First-principles data

We ran ωB97X-D3(BJ) on the transition state of the gas-phase reaction MoH2Cp2 + Si(NH2)(OSiH3)3 → MoH2(NH2)Cp + Si(OSiH3)3(cyclo[CHCHCHCHCH]) (singlet path; second reactant: a molecular model of an amino group on oxide; surface modeled: silicon oxynitride) (remark: another of the model's groups binds in the highest saddle, which may lie too low) and found that its forming Si–C bond length is 2.03 angstrom and its MBO(Si···C) for the bond being formed is 0.83.
We ran ωB97X-D3(BJ) on the transition state of the gas-phase ligand exchange Pt(MeCp)(CH3)3 + SiH(CH3)3 → PtH(MeCp)(CH3)2 + Si(CH3)4 (singlet-state reaction) and found that its forming Si–C bond length is 2.39 angstrom and its MBO(Si···C) for the bond being formed is 0.43.
When the pre-reaction complex of the gas-phase ligand exchange SiH2ClCH3 + BH3 → SiH3Cl + BH2CH3 (in the singlet electronic state) is calculated with ωB97X-D3(BJ), the Si-C bond length (bond that breaks during the reaction) is 1.85 angstrom, the Mayer bond order of the Si–C bond broken in the reaction is 1.17, the B-H bond length (bond that breaks during the reaction) is 1.23 angstrom, the Mayer bond order of the B–H bond broken in the reaction is 0.64, the Si–H distance (bond formed in the reaction) is 1.88 angstrom and the Mayer bond order for the silicon–hydrogen bond established in the course of the reaction is 0.30.